crystal; system; method; remark; removal energy (at the easiest site found, with any ligands taken from the surface) [eV]
copper (111) surface, bare before adsorption, with 9.1 × 10¹⁴ Br atoms/cm² adsorbed; removal of one surface atom as CuBr2(g), lateral cell area of 0.66 nm²; rev-vdW-DF2//r2SCAN+rVV10; "not checked against measurements; a rebuilt layer, which a real surface needn't reach; an upper bound"; 0.88
fluorinated monoclinic ZrO₂(1̄11) (restructured, F-bearing) after a surface uptake of 0.8 HF nm⁻²; removal of one surface atom as ZrF4(g), lateral cell area of 1.33 nm²; r2SCAN+rVV10; "not checked against measurements; a rebuilt layer, which a real surface needn't reach; an upper bound"; 2.75
F-adsorbed NiSi(010) (3.5 atoms/nm² on the bare surface, Pnma setting with b shortest); removal of one surface atom as NiF2(g), lateral cell area of 1.13 nm²; rev-vdW-DF2//r2SCAN+rVV10; "not checked against measurements; an upper bound; the starting surface has a lower form"; 6.82
HF-covered Ge(100), 4.7 molecules/nm² adsorbed on the clean p(2×2) buckled-dimer reconstruction; removal of one surface atom as GeF(g), lateral cell area of 1.28 nm²; rev-vdW-DF2//r2SCAN+rVV10; "not checked against measurements; a rebuilt layer, which a real surface needn't reach; an upper bound"; 3.98
initially bare Mo(110), after adsorbing 7.2 F per nm²; removal of one surface atom as MoF6(g), 0.84 nm² cell; rev-vdW-DF2//r2SCAN+rVV10; "not checked against measurements; an upper bound"; 8.29
aluminum (100) surface, bare before adsorption, with 3.1 × 10¹⁴ F atoms/cm² adsorbed; removal of one surface atom as AlF3(g), lateral cell area of 1.27 nm²; r2SCAN+rVV10; "not checked against measurements; a rebuilt layer, which a real surface needn't reach; an upper bound"; 2.37
H-saturated Si(111) (one H bonded to each top Si atom) after 3.5 H per nm² has been adsorbed; removal of one surface atom as SiH4(g), lateral cell area of 1.15 nm²; RPBE//r2SCAN+rVV10; "not checked against measurements; a rebuilt layer, which a real surface needn't reach; an upper bound"; 0.63
hydroxylated β-Ga2O3(010), with 5.8 terminal OH and 5.8 bridging OH per nm², after replacing 8.7 OH per nm² by Cl; removal of one surface atom as GaCl3(g), 1.37 nm² cell; RPBE//r2SCAN+rVV10; "not checked against measurements; a rebuilt layer, which a real surface needn't reach; an upper bound"; 0.15
initially clean α-Al₂O₃(0001) surface with 5.1 O atoms per nm² each replaced by 2 Br; removal of one surface atom as AlBr3(g), lateral cell area of 1.37 nm²; HSE06//r2SCAN+rVV10; "not checked against measurements; a rebuilt layer, which a real surface needn't reach; an upper bound"; 0.20
initially bare diamond(100), with symmetric dimers (2×1), after adsorbing 11.9 H per nm²; removal of one surface atom as CH(g), 1.01 nm² cell; rev-vdW-DF2//r2SCAN+rVV10; "not checked against measurements; an upper bound; r2SCAN+rVV10's magnetism here may be an artefact"; 10.73
initially bare Si0.5Ge0.5(100), with buckled dimers (p(2×2)), after adsorbing 16.3 F per nm²; removal of one surface atom as SiF3(g), lateral cell area of 1.23 nm²; rev-vdW-DF2//r2SCAN+rVV10; "not checked against measurements; a rebuilt layer, which a real surface needn't reach; an upper bound; one random arrangement of the alloy"; 2.71
hydroxylated bixbyite In2O3(111), with 3.4 bridging OH per nm², after adsorbing 1.1 HCl per nm²; removal of one surface atom as H2O(g), 1.78 nm² cell; rev-vdW-DF2//r2SCAN+rVV10; "not checked against measurements; a rebuilt layer, which a real surface needn't reach; an upper bound"; 1.09
GaN(0001), with OH on three in four of the top Ga atoms and H2O on the rest, after adsorbing 1.9 HCl per nm²; removal of one surface atom as NH3(g), 1.05 nm² cell; RPBE//r2SCAN+rVV10; "not checked against measurements; a rebuilt layer, which a real surface needn't reach; an upper bound; the polar slab has an unscreened field; the starting surface has a lower form"; 0.25
4H-SiC(0001), with one H on each top Si atom, after replacing 6.1 H per nm² by F; removal of one surface atom as SiF(g), lateral cell area of 0.98 nm²; RPBE//r2SCAN+rVV10; "not checked against measurements; an upper bound; on the hexagonally stacked one of this polytype's two terraces"; 8.44
restructured a-SiO₂ with F after adsorption of 0.7 HF molecules per nm²; removal of one surface atom as SiF4(g), lateral cell area of 1.45 nm²; RPBE//r2SCAN+rVV10; "not checked against measurements; a rebuilt layer, which a real surface needn't reach; an upper bound; one patch of a glass that a learned potential made"; 5.38
TiN(111), with a full layer of O in the places of the next N, after adsorbing 12.9 F per nm²; removal of one surface atom as TiF2(g), lateral cell area of 0.93 nm²; r2SCAN+rVV10; "not checked against measurements; a rebuilt layer, which a real surface needn't reach; an upper bound"; 5.91
hydroxylated bixbyite Y₂O₃(111), with 3.1 bridging OH per nm², after replacing 3.1 OH per nm² by Cl; removal of one surface atom as YCl3(g), lateral cell area of 1.94 nm²; RPBE//r2SCAN+rVV10; "not checked against measurements; an upper bound"; 5.85
initially bare (100) surface of NiO after replacing 2.9 O per nm² with 2 Cl each; removal of one surface atom as NiCl2(g), lateral cell area of 1.38 nm²; rev-vdW-DF2//r2SCAN+rVV10; "not checked against measurements; a rebuilt layer, which a real surface needn't reach; an upper bound"; 2.02
initially bare MgO(100), after adsorbing 5.7 HCl per nm²; removal of one surface atom as MgCl2(g), 1.41 nm² cell; rev-vdW-DF2//r2SCAN+rVV10; "not checked against measurements; a rebuilt layer, which a real surface needn't reach; an upper bound"; 2.69
initially bare Ir(111), after adsorbing 11.8 N per nm²; removal of one surface atom as Ir(g), 0.76 nm² cell; RPBE//r2SCAN+rVV10; "not checked against measurements; an upper bound"; 7.35
rearranged NH₂/NH-terminated amorphous Si₃N₄ after replacement of 3.4 NH₂/nm² with F; removal of one surface atom as SiF4(g), lateral cell area of 1.16 nm²; r2SCAN+rVV10; "not checked against measurements; an upper bound; one patch of a glass that a learned potential made"; 10.63
platinum (111) surface, bare before adsorption, with 7.5 × 10¹⁴ Br atoms/cm² adsorbed; removal of one surface atom as PtBr4(g), lateral cell area of 0.80 nm²; rev-vdW-DF2//r2SCAN+rVV10; "not checked against measurements; a rebuilt layer, which a real surface needn't reach; an upper bound"; 4.76
initially bare NiAl(110), after adsorbing 8.7 Br per nm²; removal of one surface atom as AlBr3(g), 0.92 nm² cell; r2SCAN+rVV10; "not checked against measurements; an upper bound"; 2.62
bare nickel (100) facet; removal of one surface atom as Ni(g), lateral cell area of 0.96 nm²; RPBE//r2SCAN+rVV10; "not checked against measurements; an upper bound"; 4.53